formula; space group; theory; remark; K0 [GPa]
K1 Na1 Pb7; P3m1; PET-OMAD-S (machine-learned potential); doubtful: it relaxed to a cell whose proportions differ from the given one's by over 8%; 24
Al5In3O12; P1; SevenNet-0 (machine-learned potential); -; 176
Cr4 Mo1 N8 W3; P-3m1; PET-OMat-S (machine-learned potential); -; 280
Al1 As1 Ga3 In2 P5; Cm; GFN1-xTB (tight binding); -; 70